Simulation summary

Calculations on Tb4N2Se3 in C2/m with r²SCAN shifted to the HSE06 gap yield a long-wavelength limit of the optical refractive index n∞ of 2.50, a high-frequency dielectric constant of 6.25, a refractive index n (λ = 589 nm) of 2.67, a static electronic birefringence of 0.081, an optical anisotropy Δn (589 nm) of 0.121 and a direct optical absorption onset E_onset at 1 μm⁻¹ of 2.90 eV.
With r²SCAN shifted to the HSE06 gap, we obtain for Y2ScCrS6 in P21/c a long-wavelength limit of the optical refractive index n∞ of 2.75, a high-frequency dielectric constant of 7.56, a refractive index n (λ = 589 nm) of 3.11, a static electronic birefringence of 0.086, an optical anisotropy Δn (589 nm) of 0.222 and a direct optical absorption onset E_onset at 1 μm⁻¹ of 2.20 eV.
With r²SCAN shifted to the HSE06 gap, we obtain for BiAlO3 in Pcca a long-wavelength limit of the optical refractive index n∞ of 2.07, a high-frequency dielectric constant of 4.30, a refractive index n (λ = 589 nm) of 2.13, a static electronic birefringence of 0.054, an optical anisotropy Δn (589 nm) of 0.066 and a V-number of 26.
Calculations on LiNbO3-type MgTiO3 in R3c with r²SCAN shifted to the HSE06 gap yield a long-wavelength limit of the optical refractive index n∞ of 2.09, a high-frequency dielectric constant of 4.36, a refractive index n (λ = 589 nm) of 2.14, a static electronic birefringence of 0.121, an optical anisotropy Δn (589 nm) of 0.133 and a V-number of 27. As measured, MgTiO3 (geikielite (hexagonal), R-3) has a refractive index of 2.19 (mean index).
With r²SCAN+rVV10 shifted to the HSE06 gap, we obtain for β-Se2Br2 a long-wavelength limit of the optical refractive index n∞ of 2.36, a high-frequency dielectric constant of 5.57, a refractive index n (λ = 589 nm) of 2.61, a static electronic birefringence of 0.437, an optical anisotropy Δn (589 nm) of 0.611 and a direct optical absorption onset E_onset at 1 μm⁻¹ of 2.79 eV.
With r²SCAN+rVV10 shifted to the HSE06 gap, we obtain for FrHBr2 in C2/c a long-wavelength limit of the optical refractive index n∞ of 1.65, a high-frequency dielectric constant of 2.72, a refractive index n (λ = 589 nm) of 1.68, a static electronic birefringence of 0.128, an optical anisotropy Δn (589 nm) of 0.141 and a V-number of 34.
Calculations on MgCd4Te5 in R3m with r²SCAN+rVV10 shifted to the HSE06 gap yield a long-wavelength limit of the optical refractive index n∞ of 2.59, a high-frequency dielectric constant of 6.70, a refractive index n (λ = 589 nm) of 2.92, a static electronic birefringence of 0.008, an optical anisotropy Δn (589 nm) of 0.011 and a direct optical absorption onset E_onset at 1 μm⁻¹ of 1.84 eV.
With r²SCAN+U shifted to the HSE06 gap, we obtain for PbNiUO6 in P312 a long-wavelength limit of the optical refractive index n∞ of 2.36, a high-frequency dielectric constant of 5.58, a refractive index n (λ = 589 nm) of 2.53, a static electronic birefringence of 0.078, an optical anisotropy Δn (589 nm) of 0.076 and a direct optical absorption onset E_onset at 1 μm⁻¹ of 2.50 eV.
With r²SCAN+U shifted to the HSE06 gap, we obtain for Zn3Mn2Si4O14 in C2/c a long-wavelength limit of the optical refractive index n∞ of 1.78, a high-frequency dielectric constant of 3.18, a refractive index n (λ = 589 nm) of 1.82, a static electronic birefringence of 0.044, an optical anisotropy Δn (589 nm) of 0.050 and a V-number of 33.
Calculations on Ba3IrO6 in Fm-3m with r²SCAN shifted to the HSE06 gap yield a long-wavelength limit of the optical refractive index n∞ of 2.27, a high-frequency dielectric constant of 5.16, a refractive index n (λ = 589 nm) of 2.60, a direct optical absorption onset E_onset at 1 μm⁻¹ of 2.38 eV, a calculated absorption onset relative to the band gap of 0.58 eV and a direct optical absorption onset E_onset at 10 μm⁻¹ of 2.45 eV.
With r²SCAN shifted to the HSE06 gap, we obtain for Sm2O2Se in P-3m1 a long-wavelength limit of the optical refractive index n∞ of 2.26, a high-frequency dielectric constant of 5.09, a refractive index n (λ = 589 nm) of 2.33, a static electronic birefringence of 0.035, an optical anisotropy Δn (589 nm) of 0.036 and a V-number of 23.
With r²SCAN+rVV10 shifted to the HSE06 gap, we obtain for RbCa2Br5 in Immm a long-wavelength limit of the optical refractive index n∞ of 1.80, a high-frequency dielectric constant of 3.24, a refractive index n (λ = 589 nm) of 1.84, a static electronic birefringence of 0.027, an optical anisotropy Δn (589 nm) of 0.031 and a V-number of 33.